| Formula | Space group | Method | Average distance between Ir and its 6 nearest neighbours [angstrom] |
|---|---|---|---|
| Pt2RuIrO8 | Immm | r²SCAN | 1.979 |